Simulation summary

NbP3O9 in Cc was studied in r²SCAN, where its opposite-spin valence band edge below the VBM equals 4.32 eV and its absolute difference between majority- and minority-spin CBM energies equals 0.92 eV.
Within r²SCAN, Sr6Sn2N in P-3m1 is found to have an opposite-spin valence band edge below the VBM of 0.27 eV and an absolute difference between majority- and minority-spin CBM energies of 0.07 eV.
Sr3MnBr8 in C222 was studied in r2SCAN+U+rVV10, where its opposite-spin valence band edge below the VBM equals 0.51 eV and its absolute difference between majority- and minority-spin CBM energies equals 0.07 eV.
C8H14CoO12 in P-1 was studied in r2SCAN+U+rVV10, where its opposite-spin valence band edge below the VBM equals 0.37 eV and its absolute difference between majority- and minority-spin CBM energies equals 0.01 eV.
Eu5(BO3)3Cl in C2221 was studied in r²SCAN, where its opposite-spin valence band edge below the VBM equals 4.12 eV and its absolute difference between majority- and minority-spin CBM energies equals 0.31 eV.
plutonium(IV) bromide in C2/m was studied in r2SCAN+rVV10, where its opposite-spin valence band edge below the VBM equals 0.26 eV and its absolute difference between majority- and minority-spin CBM energies equals 1.27 eV.
KBaMnBr5 in C2/c was studied in r2SCAN+U+rVV10, where its opposite-spin valence band edge below the VBM equals 0.18 eV and its absolute difference between majority- and minority-spin CBM energies equals 0.36 eV.
NiTi4(PO4)6 in R-3 was studied in r2SCAN+U, where its opposite-spin valence band edge below the VBM equals 0.01 eV and its absolute difference between majority- and minority-spin CBM energies equals 0.00 eV.
EuGa2Sb2O7 in R32 was studied in r²SCAN, where its opposite-spin valence band edge below the VBM equals 3.51 eV and its absolute difference between majority- and minority-spin CBM energies equals 0.03 eV.
Within r2SCAN+U, PbVF6 in P-1 is found to have an opposite-spin valence band edge below the VBM of 1.72 eV and an absolute difference between majority- and minority-spin CBM energies of 0.72 eV.
BaCuB2O5 in C2 was studied in r²SCAN, where its opposite-spin valence band edge below the VBM equals 0.29 eV and its absolute difference between majority- and minority-spin CBM energies equals 2.35 eV.
filled skutterudite NpFe4P12 was studied in r²SCAN, where its opposite-spin valence band edge below the VBM equals 0.07 eV and its absolute difference between majority- and minority-spin CBM energies equals 0.65 eV.